amorphous InGaZnO₄ (a-InGaZnO₄), In atom (with a share of the trapped electrons; neighbours O at 2.21 and 2.41 Å; nearest metal Zn at 3.42 Å; 3.1 Å from the defect) at interstitial H (charge -1; as a hydroxyl; nearest metals Ga at 2.4 Å, In at 2.5 Å, In at 2.7 Å, In at 2.9 Å and In at 3.1 Å) / DFT-r2SCAN (remark: not checked against measurements; a learned potential made the glass; metals trap two of the electrons, and in HSE06 such forms are almost never as stable as charge +1; includes a lasting rearrangement of the glass; without the cell's charged background, about 0.2 eV higher per unit of positive charge; with the core hole its sign may differ) / initial-state In 1s binding-energy shift (relative to its element's mean in the defect-free film) 0.23 eV / initial-state In 1s binding-energy shift (relative to the same atom without the defect) -0.03 eV